Calculated properties

Compound  Space group  Method  Δn  Index of refraction (n)  experiment
AgZn2F5  Cmcm  r2SCAN0, of the electrons alone, at long wavelengths  0.004  1.532  -
Ag₂BiO₃  Pnn2  r2SCAN, of the electrons alone, at long wavelengths  0.149  2.911  -
K2NiF4-type AlCaNdO₄  I4mm  HSE06, of the electrons alone, at long wavelengths  0.020  1.939  AlCaNdO4 (I4/mmm): refractive index = 1.9867 (at 589 nm, greatest principal value)
FeTe6O13  R-3  HSE06, on the structure from r2SCAN+U, of the electrons alone, at long wavelengths  0.124  2.156  -
O₂₀Sn₇Ti₃  Cmmm  r2SCAN, of the electrons alone, at long wavelengths  0.146  2.190  -
ordered Cd₀.₂Zn₀.₈Se  I-4m2  HSEsol, of the electrons alone, at long wavelengths  0.008  2.489  -
Al₅As₃Se₃  Pmm2  r2SCANh, of the electrons alone, at long wavelengths  0.026  2.528  -
H₄Na₂O₆Te  C2/c  r2SCAN, of the electrons alone, at long wavelengths  0.114  1.613  -
Sn2MoO6  P42/mnm  HSE06, of the electrons alone, at long wavelengths  0.139  2.164  -
La4Bi2O9  P1  r2SCANh, of the electrons alone, at long wavelengths  0.108  1.971  -
yttrium aluminium monoclinic (Al₂O₉Y₄)  -  r2SCAN, of the electrons alone, at long wavelengths  0.031  1.852  Al2O9Y4 (phase not stated): refractive index = 1.76 (sputtered film, middle of transparent range)
GaP  -  r2SCANh, of the electrons alone, at long wavelengths  0.000  2.981  refractive index = 3.36 (zincblende, 300 K)